Calculated properties

Q: What does DFT-PBE give for the (010) surface plane of CuGaSSe (space group Cc, No. 9) (t_film = 3.9 Å)?
A: The ionization potential is 5.65 eV.

Task: estimate the PBEsol+D3 result for the (110) surface plane of 3C-SiC (H-terminated 9.2 Å slab).
Answer: ionization potential 5.01 eV

Task: estimate the DFT (LDA) result for the (11-20) surface plane of CdSiNSb (space group P3m1, No. 156) (t_film = 9.8 Å).
Answer: ionization potential 4.96 eV

Task: estimate the DFT (LDA) result for a 2D slab of β-ZrNCl (1L).
Answer: ionization potential 6.91 eV

Task: estimate the PBEsol+D3(BJ) result for the (100) surface of Cd3SSeTe (space group Imm2) (4.4 Å film).
Answer: ionization potential 5.41 eV

Task: estimate the DFT-r2SCAN result for the (11-20) surface plane of α-NaAlO2 (t_film = 8.6 Å).
Answer: ionization potential 5.22 eV

Task: estimate the DFT (LDA) result for the (11-20) surface plane of lithium gallium sulfide (LiGaS2) (space group P3m1, No. 156) (t_film = 7.6 Å).
Answer: ionization potential 6.13 eV

Task: estimate the DFT-PBE result for the (010) surface plane of gold lithium telluride (AuLiTe4) (space group P2/c, No. 13) (t_film = 8.8 Å).
Answer: ionization potential 4.24 eV

Task: estimate the WC result for the (100) surface of Mg2SnSiN4 (space group I-4) (9.5 Å film).
Answer: ionization potential 5.16 eV

Task: estimate the DFT (LDA) result for a 2D slab of ZrSSe (space group P3m1, No. 156) (number of layers: 2) (remark: doubtful).
Answer: ionization potential 5.90 eV

Experiment gives SiO2 (amorphous) an ionisation energy of 9.4 eV.
Q: What does DFT-PBEsol give for the (001) surface plane of alpha-cristobalite SiO2 (space group P41212, No. 92) (t_film = 5.3 Å)?
A: The ionization potential is 8.02 eV.

Q: What does DFT (LDA) give for the (100) surface of In2AlAs2Sb (space group Imm2) (6.5 Å film)?
A: The ionization potential is 5.01 eV.

Task: estimate the DFT-r2SCAN result for the (001) surface of scheelite-type NaO4I (space group I41/a) (14.7 Å film).
Answer: ionization potential 8.70 eV

In the lab, the (110) surface of ZnSe (F-43m) shows an ionisation energy of 6.82 eV ((110) face, photothreshold).
Task: estimate the rev-vdW-DF2 result for the (110) surface plane of cubic ZnSe (t_film = 13.9 Å).
Answer: ionization potential 5.79 eV

Q: What does HSE06@PBE give for the (100) surface plane of HInO2 (space group Pmn21, No. 31) (t_film = 6.6 Å)?
A: The ionization potential is 8.05 eV.

Task: estimate the DFT-HSE06 result for the (110) surface plane of NaCl-type LiH (t_film = 9.9 Å).
Answer: ionization potential 4.92 eV